Calculated properties

With LDA, we obtain for TaMoC2 (P-3m1) an energy of formation of -0.1 eV per atom.
Calculations on AlBNP (R3m) with LDA yield an energy of formation of -0.9 eV per atom.
Calculations on Ta3TiC4 (Pm-3m) with PBE yield an energy of formation of -0.8 eV per atom.
With PBEsol, we obtain for Hf2TiN3 (P-3m1) an energy of formation of -1.9 eV per atom.
With LDA, we obtain for GaBP2 (P3m1) an energy of formation of -0.2 eV per atom.
With MACE-MPA-0 (machine-learned potential), we obtain for ordered Mg0.5Zn0.5Se (R-3m) an energy of formation of -0.8 eV per atom.
Calculations on Al4N3As (R3m) with PET-MAD-S 1.6 (machine-learned potential) yield an energy of formation of -1.1 eV per atom.
With PET-OMAD-S+D3(BJ) (machine-learned potential), we obtain for GaAl2AsSb2 (I-4m2) an energy of formation of -0.1 eV per atom.
With PET-OMat-S (machine-learned potential), we obtain for CsCl-type SiRu an energy of formation of -0.6 eV per atom. In the lab, SiRu (phase not stated) shows a formation enthalpy of -67 kJ/mol, or -0.347 eV/atom (298 K).
With PBE, we obtain for B2 MgAu (Pm-3m) an energy of formation of -0.6 eV per atom.
Calculations on HfPdPb (F-43m) with PET-OMAD-S (machine-learned potential) yield an energy of formation of -0.5 eV per atom.
With r2SCAN, we obtain for Nb2WCN2 (P3m1) an energy of formation of -0.9 eV per atom.
With r2SCAN, we obtain for Zr3CN2 (P-3m1) an energy of formation of -1.7 eV per atom.
Calculations on Li2CuAs (P63/mmc) with LDA yield an energy of formation of -0.5 eV per atom.
Calculations on HfZrTi2N2 (Amm2) with r2SCAN yield an energy of formation of -1.4 eV per atom.
Calculations on ordered Mg0.25Zn0.75Te (P-43m) with r2SCAN+D3(BJ) (remark: doubtful: it includes the strain energy of another functional's geometry) yield an energy of formation of -0.6 eV per atom.